Simulation summary

Formula, System, Method, O 2p contribution to the orbital from which the electron is removed in vertical ionisation [%], C 2p contribution to the orbital from which the electron is removed in vertical ionisation [%], H 1s contribution to the orbital from which the electron is removed in vertical ionisation [%], RMS radius of the vertically ionized orbital [angstrom]
gaseous Nb(O)H(OiPr)2, name: hydridodiisopropoxooxoniobium, ωB97M-V//ωB97X-D3(BJ), 69, 19, 8, 2.3